Simulation summary

clean Cu(110), reaction [C4H9S]* + HfCl4 → Cl* + [C4H9S]HfCl3 at a full inhibitor layer of butanethiol (bound by BuSH → C4H9S* + ½ H2; 5.6 per nm²), less one molecule per cell,, 1.08 nm² cell, gas at 10 Pa by transition-state theory on rev-vdW-DF2//r2SCAN+rVV10 (remark: not checked against measurements; from a constrained structure, not a true saddle; the products lie above the transition state; the top may be a constrained point on the way into the layer; with estimated vibrations) -> Arrhenius E$_{a}$ of the reaction from the adsorbed state at 250 °C 0.74 eV, log k (base 10, k in s⁻¹) for the surface reaction from the adsorbed state at 250 °C 5.5, decadic logarithm of the reaction probability per incident molecule at 250 °C -8.1
bare W(110), reaction AlCl3 → AlCl2* + Cl* at a full inhibitor layer of butanethiol (bound by BuSH → C4H9S* + ½ H2; 6.1 per nm²), 1.48 nm² cell, gas at 10 Pa by transition-state theory on optB88-vdW//r2SCAN+rVV10 (remark: not checked against measurements; from a constrained structure, not a true saddle; the inhibitors move aside, over an unknown barrier; the top may be a constrained point on the way into the layer; with estimated vibrations) -> Arrhenius E$_{a}$ of the reaction from the adsorbed state at 250 °C 3.05 eV, log k (base 10, k in s⁻¹) for the surface reaction from the adsorbed state at 250 °C -16.6, log10(k_−1/s⁻¹) for the reverse step at 250 °C -5.5, decadic logarithm of the reaction probability per incident molecule at 250 °C -29.0
a-Ta$_{2}$O$_{5}$ slab with 4.7 surface OH per nm², reaction O-H* + Mo(MeCp)(CO)2(NO) → O-Mo(CO)2(NO)* + MeCpH (Mo(MeCp)(CO)2(NO) = dicarbonyl(methylcyclopentadienyl)(nitrosyl)molybdenum), 1.27 nm² cell, gas at 10 Pa by transition-state theory on rev-vdW-DF2//r2SCAN+rVV10 (remark: this method missed its lab check on sticking probabilities; an upper limit; one patch of a glass that a learned potential made; the slab has a lower form) -> Arrhenius E$_{a}$ of the reaction from the adsorbed state at 250 °C 1.09 eV, log k (base 10, k in s⁻¹) for the surface reaction from the adsorbed state at 250 °C 2.7, decadic logarithm of the reaction probability per incident molecule at 250 °C -6.6
pristine C54-TiSi$_{2}$(001), reaction MoCl5 → MoCl4* + Cl* at a full inhibitor layer of ethanol (bound by EtOH → C2H5O* + H*; 5.1 per nm²), less one molecule per cell,, 1.57 nm² cell, gas at 10 Pa by transition-state theory on optB88-vdW//r2SCAN+rVV10 (remark: not checked against measurements; from a constrained structure, not a true saddle; the inhibitors move aside, over an unknown barrier; the slab has a lower form; the top may be a constrained point on the way into the layer; with estimated vibrations) -> Arrhenius E$_{a}$ of the reaction from the adsorbed state at 400 °C 1.47 eV, log k (base 10, k in s⁻¹) for the surface reaction from the adsorbed state at 400 °C 2.5, log10(k_−1/s⁻¹) for the reverse step at 400 °C -1.9, decadic logarithm of the reaction probability per incident molecule at 400 °C -0.1